DFT results

formula & symmetry & functional & result \\
\hline
LaFeSnO$_5$ & Pna2$_1$ & r2SCAN+U+rVV10 & crystallographic density D$_x$ 6.25 g cm⁻³; decomposition energy (negative if stable) 43 meV per atom \\
CaY$_2$Ag$_2$O$_5$ & P2$_1$/m & DFT-r2SCAN & crystallographic density D$_x$ 5.35 g cm⁻³; decomposition energy (negative if stable) 8 meV per atom; atomization energy per atom 5.65 eV atom⁻¹ \\